First-principles data

Task: estimate the r2SCAN result for the CuZrGeAs (100) surface in P4/nmm, no. 129 (d_slab = 5.5 Å).
Answer: work function 4.62 eV

Q: What does r2SCAN give for the AlNiPdTi (110) surface in F-43m, no. 216 (d_slab = 6.4 Å)?
A: The work function is 4.25 eV.

Q: What does r2SCAN+SOC give for the Zn2PdBa (001) surface in Cmcm, no. 63 (d_slab = 15.1 Å)?
A: The work function is 3.43 eV.

Q: What does rev-vdW-DF2 give for the NiIrTiSc (110) surface in F-43m, no. 216 (d_slab = 6.6 Å)?
A: The work function is 4.14 eV.

Task: estimate the HSE12 result for the (010) surface of Mg3LaY2Ir3 in Amm2 (6.3 Å film) (remark: doubtful).
Answer: work function 3.20 eV

Q: What does LDA give for the NiIr3 (110) surface in Pmmm, no. 47 (d_slab = 8.7 Å)?
A: The work function is 5.43 eV.

Task: estimate the HSE12s result for the AlTaZrC (10-10) surface in P63mc, no. 186 (d_slab = 10.9 Å).
Answer: work function 3.96 eV

Q: What does r2SCAN give for the (010) surface of Hf4CN in Cmmm (3.8 Å film)?
A: The work function is 3.69 eV.